Calculated properties

NaAg3C4N4S4 in P1 was studied in HSE06 hybrid DFT, where its calculated VBM–CBM gap equals 3.92 eV. Within DFT-LDA, Y3AgPd2Si2Ge in Amm2 is found to have a calculated VBM–CBM gap of 0.00 eV. Within r2SCAN+SOC, Hf<sub>2</sub>CrRh in P4/mmm (on the lattice of Ti2CrRh) is found to have a calculated VBM–CBM gap of 0.00 eV. Within GGA-PBEsol, Cr<sub>2</sub>TaMoC<sub>4</sub> in Pmm2 (Pmm2 order with 22% unlike pairs) is found to have a calculated VBM–CBM gap of 0.00 eV. Ti3GaN in Cmcm was studied in HSE06 hybrid DFT, where its calculated VBM–CBM gap equals 0.00 eV. Cd2GeSiP4 in I-4 (on the lattice of Pb2GeSiP4) was studied in LAK, where its calculated VBM–CBM gap equals 0.00 eV. Within HSE06+D3(BJ), TiSn2S2Te2Se2 in C2/m (-3% biaxial strain in the (100) plane) is found to have a calculated VBM–CBM gap of 0.00 eV. BaCuSb in P63/mmc was studied in r2SCAN meta-GGA, where its calculated VBM–CBM gap equals 0.00 eV. delafossite LaCuO2 in R-3m (+1.6% biaxial strain in the (10-10) plane) was studied in DD-r2SCANH+SOC, where its calculated VBM–CBM gap equals 4.51 eV. SrCa<sub>3</sub>Ni<sub>4</sub> in P3m1 was studied in HISS, where its calculated VBM–CBM gap equals 0.00 eV. Ag<sub>10</sub>Te<sub>4</sub>SeS in C2 (at 6 GPa) was studied in r2SCAN meta-GGA, where its calculated VBM–CBM gap equals 0.00 eV. Within rev-vdW-DF2, CCl<sub>2</sub>F<sub>3</sub>I in Cmce (-1.2% uniaxial strain along [001]) is found to have a calculated VBM–CBM gap of 2.06 eV.